DFT results

[HSEsol] monoclinic Be1 S2 Zn1 [Cm], (11-20) slab, 3.6 Å thick film: computed VBM–CBM gap = 4.83 eV
[DFT-r2SCAN] hexagonal Ca3 O5 Si1 [P63mc], Ge_Si, on 1 of 4 sublattice sites: computed width of the largest electronic gap close to E_F = 3.174 eV, computed energy gap between occupied and unoccupied states = 3.174 eV